DFT results

With r2SCAN, we obtain for the (011) surface of La4GaTe3 (space group P2/c) an E_vac − EF of 2.93 eV. With r2SCAN, we obtain for Ba2La2ZnW2O12 (space group R-3) a shear modulus of 53 GPa and an elastic modulus (E) of 138 GPa. Experimentally, Na2MgSiO4 (isometric) has a refractive index of 1.523 (at 589 nm). Calculations on Na2MgSiO4 (space group Pc) with HSE06, of the electrons alone, at long wavelengths yield a linear birefringence of 0.008 and an optical index n of 1.529. With linear response in r2SCAN, we obtain for Cs3Ag7 intermetallic (space group Cmmm) a λep (r2SCAN, with any SOC correction) of 0.33. With r2SCAN, we obtain for Hf4CoGa intermetallic (space group F-43m) a ρ of 12.33 g/cm3, a decomposition energy (negative if stable) of 73 meV per atom, a cohesive energy of 5.80 eV/atom and a N(EF) of 0.80 per eV per atom. Calculations on the (10-10) facet of Sc2O2S (scandium oxysulfide) (space group P63/mmc) with r2SCAN yield an ionisation energy of 5.99 eV. Calculations on Zr4NiZn (space group I422) with r2SCAN yield an electrical resistivity at 300 K of 124.3 μΩ cm. Calculations on pyrite-type MgSe2 (space group Pa-3) with evGW0 from r2SCAN yield a minimum direct band gap (evGW0) of 3.60 eV. Calculations on Sr4As2O (space group I4/mmm) with G₀W₀@r2SCAN, before the exciton yield a calculated G0W0 band gap without excitonic effects of 2.42 eV. With HSE06, we obtain for the lanthanum aluminum sulfide La3AlS6 (space group Cmc21) a calculated band gap of 3.06 eV. Calculations on TiSnO4 (space group P-421m) with r2SCAN yield a ΔHf of -2.55 eV/atom. Calculations on the holmium cobalt carbide Ho2CoC (space group P21/m) with r2SCAN yield a bulk modulus of 97 GPa. With r2SCAN, we obtain for the scandium titanium nitride Sc3TiN4 (space group Cmmm) a transparency bandwidth above the lowest plasmon energy of 0.61 eV, a width of the energy window where the principal components of Re ε differ in sign of 0.00 eV, a CIELAB chroma of 15, a CIELAB lightness of 53, a color coordinate a* of -11 and a CIELAB b* of -11. With r2SCAN, we obtain for Fe8Ga intermetallic (space group I4/mmm) a ρ of 7.96 g/cm3, a decomposition energy (negative if stable) of 18 meV per atom, a cohesive energy of 4.50 eV/atom and a N(EF) of 0.54 per eV per atom. Calculations on K2MoO4 (potassium molybdate) (space group C2/m) with HSE06 yield a high-frequency dielectric constant of 2.48, a lowest zone-centre optical mode frequency of 34 cm-1 and a maximum zone-center phonon frequency with LO-TO splitting of 937 cm-1. With r2SCAN+DMFT at 600 K with a fixed double counting, paramagnetic, from the conductivity under 0.5 eV, we obtain for MnSn2 (manganese distannide) (space group I4/mcm) a plasma energy from the DMFT conductivity integrated up to 0.5 eV of 4.49 eV.